Computed values

Task: estimate the r²SCAN result for NbGe (space group P63/mmc).
Answer: density ρ 7.598 g/cc, average nearest-neighbour interatomic distance 2.639 Å, a-axis lattice constant 3.910 Å, lattice constant c 5.465 Å and Nb-site bond length averaged over the 6 nearest neighbours 2.639 Å

Task: estimate the r2SCAN+D3(BJ) result for TiPtSe3Te (space group P3m1) (on the lattice of HfPtSe3Te).
Answer: DOS near E<sub>F</sub> (about ±0.2 eV) 0.378 states/eV per atom

Q: What does GGA-PBEsol give for Ti<sub>3</sub>ZrTa<sub>4</sub>Si<sub>4</sub> (space group C2/m) (remark: doubtful: it relaxed to a cell whose proportions differ from the given one's by over 8%)?
A: The volume per atom is 15.8 A^3/atom.

Q: What does r²SCAN give for ordered Ba<sub>0.875</sub>Ca<sub>0.125</sub>O (space group P-6m2)?
A: The volume per atom is 19.7 A^3/atom.

Q: What does optPBE-vdW give for Ni<sub>2</sub>MgO<sub>3</sub> (space group C2/m) (remark: doubtful)?
A: The electron band mass is 1.56 m_e.

Task: estimate the OFR2 result for Al<sub>7</sub>PSb<sub>6</sub> (space group I-4m2).
Answer: hole effective mass (harmonic mean over directions) 0.214 m_e

Q: What does HSE give for Cu<sub>2</sub>CoSc<sub>3</sub> (space group P2/m)?
A: The volume per atom is 17.2 A^3/atom.

Q: What does TPSS give for Al<sub>3</sub>BN<sub>2</sub>P<sub>2</sub> (space group P-4m2) (+2.4% biaxial strain in the (001) plane)?
A: The volume per atom is 13.2 A^3/atom.

Task: estimate the GGA-PBEsol result for AuBO<sub>2</sub> (space group Cc) (remark: doubtful).
Answer: average ε<sub>∞</sub> 4.753 and n<sub>∞</sub> (orientational average) 2.180

Task: estimate the Tersoff (force field) result for GeSi<sub>2</sub> (space group P-3m1) (-1.5% biaxial strain in the (0001) plane).
Answer: elastic strain energy 6.171 meV/atom and mean biaxial stress (tension positive) -3.220 GPa

Q: What does SevenNet-0 (machine-learned potential) give for Sc6Al2NO (space group Fm-3m) (remark: without LO-TO splitting)?
A: The maximum zone-center phonon frequency (no LO-TO splitting) is 440 cm⁻¹.

Task: estimate the GGA-PBEsol result for Mg<sub>4</sub>SSe<sub>2</sub>Te (space group P-4m2) (remark: doubtful).
Answer: hole effective mass (harmonic mean over directions) 0.673 m_e